Calculated properties

Li10CuAgO8 (C2/m) | r2SCAN meta-GGA (remark: doubtful: two programs disagree under PBEsol) | hole effective mass (harmonic mean over directions) 4.270 m₀
trigonal RaAs$_2$O$_6$ (#162) | r2SCAN+rVV10 | hole effective mass (harmonic mean over directions) 2.086 m₀
In3Bi3Te2Se4 (P1) | r2SCAN meta-GGA | hole effective mass (harmonic mean over directions) 0.421 m₀ | polycrystalline shear modulus in the Voigt-Reuss-Hill approximation 8.83 GPa | VRH-averaged elastic modulus E 23.23 GPa | highest Γ-point phonon frequency of the simulation cell 153.5 cm⁻¹ | InBiTe$_2$–InBiSe$_2$ mixing energy (R3m endmembers as reference) 7.740 meV per atom | ν (Hill average) 0.316
BaCaAg2TeSF2 (Imm2) | r2SCAN meta-GGA | hole effective mass (harmonic mean over directions) 0.688 m₀
orthorhombic CuBSe$_2$ (#33) | HLE16 | hole effective mass (harmonic mean over directions) 0.510 m₀
CsLi2Sb (Pmmn) | DFT-LDA (remark: doubtful) | hole effective mass (harmonic mean over directions) 0.329 m₀
orthorhombic ordered Sn$_{0.75}$Si$_{0.25}$O$_2$ (#71) | r2SCAN meta-GGA | hole effective mass (harmonic mean over directions) 1.411 m₀ | polycrystalline shear modulus in the Voigt-Reuss-Hill approximation 102.5 GPa | VRH-averaged elastic modulus E 266.4 GPa | ν (Hill average) 0.299 | polycrystalline longitudinal sound velocity 7.457 km s⁻¹ | transverse acoustic velocity v$_T$ in polycrystalline form 3.991 km s⁻¹
orthorhombic ordered Ga$_{0.4}$Al$_{0.6}$N (#44) | WC | hole effective mass (harmonic mean over directions) 0.887 m₀
CuAlSSe (Cc) | GGA-PBEsol | hole effective mass (harmonic mean over directions) 0.450 m₀ | polycrystalline shear modulus in the Voigt-Reuss-Hill approximation 32.78 GPa | VRH-averaged elastic modulus E 86.74 GPa | ν (Hill average) 0.323 | polycrystalline longitudinal sound velocity 5.418 km s⁻¹
rhombohedral Sr$_2$SiGeH$_{12}$ (#166) | r2SCAN meta-GGA (remark: doubtful) | hole effective mass (harmonic mean over directions) 0.773 m₀
trigonal Al$_4$SeS$_3$Cl$_4$ (#156) | rev-vdW-DF2 | hole effective mass (harmonic mean over directions) 1.259 m₀ | polycrystalline shear modulus in the Voigt-Reuss-Hill approximation 14.27 GPa | VRH-averaged elastic modulus E 36.29 GPa | second-order elastic constant C$_{11}$ 83.55 GPa | second-order elastic constant C$_{12}$ 25.08 GPa | second-order elastic constant C$_{13}$ 6.28 GPa
Cu3AgNb4O12 (P1) | r2SCAN meta-GGA (remark: doubtful) | hole effective mass (harmonic mean over directions) 2.626 m₀